Computed values

Ni3Si (I4/mmm) | HSE06 | computed energy band gap 0.00 eV; vs experimental value: Ni3Si (Pm-3m): band gap = 0 eV (metallic, no gap)